Calculated properties

When the etch step HF(g) → F (on 1 Ti) + H (on 1 O) (HF splitting its H-F bond, starting over Ti and O) on fluorinated anatase TiO2(001), with 4.7 terminal F per nm² (1.28 nm^2 surface supercell) is calculated with HSE06-D3(BJ)//r²SCAN+rVV10 (remark: not checked against measurements; other bonds change too), the reaction energy ΔE for the same dissociation step (most stable product found relative to the isolated reactants, possibly bonded differently than in the equation) is -0.79 eV.